Simulation summary

| Formula | Symmetry | Case | Method | Remark | Result |
|---|---|---|---|---|---|
| tetragonal BaZn2GeSi | I4mm, #107 | lanthanum-for-barium substitution (La_Ba), sublattice concentration 1/5 | r2SCAN+D3(BJ) | - | substitution energy -0.27 eV |
| monoclinic TaV4S8 | C2/m, #12 | - | PET-OMat-S (machine-learned potential) | doubtful: it relaxed to a cell whose proportions differ from the given one's by over 8% | volume 17.0 Å³ per atom |